DFT results

Q: What does TASK on r²SCAN geometries give for monoclinic Ga$_{2}$O$_{3}$ (β phase, C2/m) with a substitutional Ta density of 9.5×10²⁰/cm³ (2.5% of the Ga lattice sites) (neutral dopant in a periodic supercell, site coordinated by 6 O, undoped r2SCAN lattice parameters, C$_{s}$ site symmetry, without SOC) (remark: not checked against measurements)?
A: The band centre of the minority-spin Ta d states in the conduction band above the VBM is 6.08 eV, the bottom of the minority-spin Ta d level in the conduction band above the valence band edge is 5.69 eV, the maximum energy of the minority-spin Ta d level within the conduction band above the VBM is 6.41 eV, the electron filling of the minority-spin tantalum d level within the conduction band is 0.0 % and the fraction of the minority-spin Ta d conduction-band state localized on Ta is 64 %.